First-principles data

At the HSE06 level, tetragonal BaSrGe2N4 [No. 82] shows an average volume per atom of 15.0 Å3/atom.
At the SevenNet-0 (machine-learned potential) level, monoclinic Sr2Ni2SnSi3 [No. 8] shows an incompressibility of 71 GPa.
At the r²SCAN level, substitutional manganese on the copper site (next to 4 Co and 8 Cu) in tetragonal Co3AgCu3 [No. 107] (1 in 15) shows an electronic density of states near the Fermi level (within about 0.4 eV) of 0.533 states/eV per atom, a spin polarization near the Fermi level of -51.39 %, a total spin moment per cell of 31.47 Bohr magnetons and a largest local magnetic moment (spin contribution) of 3.773 Bohr magnetons.
According to PBEsol, a neutral N interstitial in CaCo2SiGe [I4mm] (25-atom cell, from the pure elements) has a formation enthalpy of 0.04 eV.
According to r2SCAN+SOC, neutral gallium on the scandium site in tetragonal Sc2CoNiGa10 [No. 123] (28-atom cell) has an electronic density of states near the Fermi level (within about 0.4 eV) of 0.320 states/eV per atom.
At the HSE06 level, a (100) surface slab of FeGe2 (about 9 Å thick, with Pb for the outermost Ge) shows a calculated E_g of 0.00 eV.
At the HSE06 level, ScPt5Sb [P4/mmm] (remark: doubtful: the average over energy may be far from the value at the Fermi level itself, and can even change the other way) shows an electronic density of states near the Fermi level (within about 0.4 eV) of 0.138 states/eV per atom.
At the r2SCAN+rVV10 level, TaNbS4 [Pm] (remark: doubtful: the cells may differ in a second way, such as a distortion that only some of them made, so their differences needn't come from the stated change) shows an electronic density of states near the Fermi level (within about 0.4 eV) of 0.612 states/eV per atom.
According to HSE06+BSE, a (11-20) slab of rhombohedral HfTeH2 [No. 160] (5.3 Å film) has an exciton binding energy (lowest direct state) of 0.606 eV and an optical gap (lowest bright exciton) of 1.106 eV.
According to HISS, a (100) film of InP (about 14 Å thick, with As for the outermost P) has a calculated E_g of 1.88 eV.
At the PBEsol level, monoclinic HgZn4SeTe4 [No. 8] shows an incompressibility of 50 GPa.
At the r²SCAN level, alpha-Sr2VO4 shows an electronic density of states near the Fermi level (within about 0.4 eV) of 0.267 states/eV per atom, a spin polarization near the Fermi level of 95.85 % and a largest local magnetic moment (spin contribution) of 0.998 Bohr magnetons.
At the r²SCAN level, the (110) surface of V2CoPd [P4/mmm] (7.4 Å film) shows a surface energy per unit area of 2.45 J m⁻².
At the HSE06 level, substitutional indium on the silicon site in tetragonal Be2SnSiP4 [No. 82] (1 in 5) shows a calculated widest band gap in the vicinity of the Fermi level of 1.593 eV and a calculated HOMO-LUMO energy gap ΔE_HL of 0.000 eV.
At the PBEsol level, W substituting for Ru in RuO2 [Pa-3] (1 in 8) shows an electronic density of states near the Fermi level (within about 0.4 eV) of 0.592 states/eV per atom.
According to HISS, a (100) slab of tetragonal Fr2AsOF5 [No. 107] (12.7 Å film) has a calculated E_g of 5.96 eV.